Calculated properties

## amorphous phase of InGaZnO4 (3 K/ps quench), O atom (bonded to 2 In, 1 Ga and 1 Zn; 2.51 Å from the defect) at an O vacancy holding two H (charge 0; as two H on metals; the missing O was bonded to 2 In, 1 Ga and 1 Zn; nearest metals Ga at 1.7 Å, Zn at 2.0 Å, In at 2.2 Å, In at 2.6 Å and Zn at 3.3 Å)
LAK on r²SCAN geometries results
remark: such values missed their lab check; a learned potential made the glass
quadrupole coupling C_Q of ¹⁷O: 2.07 MHz